Calculated properties

Compound, System, Method, Remark, "net spin moment, q = -1 [μB]", "d(H–Al), shortest bond of the H atom, q = -1 [Å]", "Atomic charge of H in the intrinsic atomic orbital basis, charge state -1 [e]"
"vacancy on an O site with H incorporated, near the interface of Al2O3 on InP(001) with In termination", "0.1 Å into the amorphous Al2O3 from interface 1, the upper cation-terminated (001) face of InP against Al2O3", HSE06 hybrid DFT, one site in one model, 0.00, 1.702, -0.20